bcc Mo(110) / about 10 Å of melt-quenched Ta / bcc Mo(110) junction, the lowest in energy of 2 small samples, listed from the bottom up, close-packed rows parallel
functional: RPBE
remark: the same calculation in r2SCAN missed its lab check; a learned potential made the glass; the film has at least partly crystallized
rigid work of separation (at the weakest rigid cut): 4.28 J/m²
relaxed work of separation (at the weakest rigid cut): 4.03 J/m²
rigid work of separation (between the lower Mo and the Ta): 5.24 J/m²
rigid work of separation (between the Ta and the upper Mo): 5.27 J/m²

the bcc Mo(110) / about 15 Å of melt-quenched TiN / bcc Mo(110) junction, the lowest in energy of 3 small samples, listed from the bottom up, close-packed rows parallel
functional: RPBE
remark: the same calculation in r2SCAN missed its lab check; a learned potential made the glass
rigid work of separation (at the weakest rigid cut): 3.75 J/m²
relaxed work of separation (at the weakest rigid cut): 2.78 J/m²
rigid work of separation (between the lower Mo and the TiN): 3.84 J/m²
rigid work of separation (between the TiN and the upper Mo): 4.91 J/m²

the Si-terminated fluorite CoSi2(111) / about 5 Å of melt-quenched TaN / Si-terminated fluorite CoSi2(111) junction, the lowest in energy of 3 small samples, listed from the bottom up, close-packed rows parallel, the two leads aligned
functional: PBEsol
remark: the same calculation in r2SCAN missed its lab check; a learned potential made the glass; the film has reacted with the leads
rigid work of separation (at the weakest rigid cut): 3.52 J/m²
relaxed work of separation (at the weakest rigid cut): 2.52 J/m²
rigid work of separation (between the lower CoSi2 and the TaN): 3.52 J/m²
rigid work of separation (between the TaN and the upper CoSi2): 4.29 J/m²

Ru/a-W5Si3/Ru junction with an approximately 10 Å film of melt-quenched W5Si3 between hcp Ru(0001) slabs, the lowest in energy of 3 small samples, listed from the bottom up, close-packed rows parallel
functional: PBEsol
remark: the same calculation in r2SCAN missed its lab check; a learned potential made the glass
rigid work of separation (at the weakest rigid cut): 5.13 J/m²
relaxed work of separation (at the weakest rigid cut): 4.13 J/m²
rigid work of separation (between the lower Ru and the W5Si3): 5.54 J/m²
rigid work of separation (between the W5Si3 and the upper Ru): 5.46 J/m²